Calculated properties

Calculations on In₃SnBi₄ (space group C2/m) with r²SCAN+rVV10 yield a ħω_p of 5.68 eV, a vF,rms of 8.72 ×10⁵ m/s, a ρ0λ product of 14.3 ×10⁻¹⁶ Ω m², a smallest intraband plasma frequency of 4.54 eV, a max. plasma freq. of 6.18 eV and a resistivity scaling figure of merit ρλ for the best axis of 12.3 ×10⁻¹⁶ Ω m².
With DFT (r2SCAN), we obtain for Zr₂FeCo₆ (space group C2/m) a NN Fe–Co separation of 2.36 Å, a first-neighbor distance r(Co–Co) of 2.39 Å and a NN Zr–Co separation of 2.77 Å.
Calculations on La2CdCoO6 (space group R-3) with r²SCAN+U yield a NN Co–O separation of 1.89 Å, a NN Cd–O separation of 2.23 Å and a NN La–O separation of 2.39 Å.
Calculations on MgScCrS₄ (space group Imma) with DFT (r2SCAN) yield a maximum integrated spin magnetization within an atomic sphere of 2.79 μ_B and an energy of the lowest competing magnetic order relative to the lowest altermagnetic order of -26 meV per magnetic atom.
With r²SCAN+rVV10, we obtain for Tl3CaIn3I8 (space group R-3m) a thallium 6s occupation number per atom of 2.0, an occupied Tl 6s band center relative to the valence band maximum of -4.68 eV, a thallium 6p occupation number per atom of 1.0, an indium 5s occupation number per atom of 1.9, an occupied In 5s band center relative to the valence band maximum of -2.93 eV and an indium 5p occupation number per atom of 1.0.
Calculations on C₁₈H₁₂BrN₅O (space group P1̄) with r²SCAN+rVV10 yield a volume per atom of 10.4 Å^3/atom.
Calculations on Ag₂CoAlF₇ (space group P1̄) with r²SCAN+U yield a fluorine 2p occupation number per atom of 5.7 and an occupied F 2p band center relative to the valence band maximum of -4.43 eV.
Calculations on LaGaGe₂ (space group P3̄m1) with DFT (r2SCAN) yield a volume per atom of 23.2 Å^3/atom.
With r²SCAN+U, we obtain for AgUF6 (space group P42/mcm) a volume per atom of 16.0 Å^3/atom.
Calculations on Fe₅Rh₆Ge (space group P2/m) with hybrid DFT (HSE06) yield a calculated energy band gap of 0.00 eV.
With r²SCAN+U+rVV10 shifted to the HSE06 gap, we obtain for PbMn5Cl12 (space group C2/m) a refractive index along c* at a wavelength of 589 nm of 1.86, a nb(589 nm) of 1.92 and a na(589 nm) of 1.92.
With r²SCAN shifted to the HSE06 gap, we obtain for Li4PtRhO6 (space group C2) a calculated onset–gap separation (E_onset − E_gap) of 0.06 eV, a direct absorption edge (α = 10 μm⁻¹) of 1.68 eV, a linear absorption coefficient (direct transitions, 589 nm) of 1.1 per μm and an ideal PCE at 0.5 μm absorber thickness (direct transitions only) of 27.4 %.
With r²SCAN+rVV10, we obtain for C₁₂H₈FN₂O₂V (space group P1̄) an average partial charge on nitrogen by Bader partitioning of -1.34 e, an average partial charge on hydrogen by Bader partitioning of 0.11 e, an average partial charge on vanadium by Bader partitioning of 2.27 e, an average partial charge on carbon by Bader partitioning of 0.17 e, an average partial charge on oxygen by Bader partitioning of -0.91 e and an average partial charge on fluorine by Bader partitioning of -0.69 e.
With r²SCAN shifted to the HSE06 gap + spin-orbit coupling, we obtain for K₂BiWO₄(PO₄) (space group Ibca) a direct absorption edge (α = 1 μm⁻¹) of 4.85 eV, a calculated onset–gap separation (E_onset − E_gap) of 0.07 eV, a direct absorption edge (α = 10 μm⁻¹) of 4.89 eV, a linear absorption coefficient (direct transitions, 589 nm) of 0.00 per μm and an ideal PCE at 0.5 μm absorber thickness (direct transitions only) of 0.0 %.
Calculations on Fr₂EuF₄ (space group I4/mmm) with DFT (r2SCAN) yield an average partial charge on francium by Bader partitioning of 0.89 e, an average partial charge on europium by Bader partitioning of 1.71 e and an average partial charge on fluorine by Bader partitioning of -0.87 e.
With hybrid DFT (HSE06), we obtain for MgNiCo₃O₈ (space group R3̄m) a largest absolute integrated magnetization in any Ni atomic sphere of 1.69 μ_B, a largest absolute integrated magnetization in any Co atomic sphere of 1.06 μ_B and a largest absolute integrated magnetization in any O atomic sphere of 0.13 μ_B.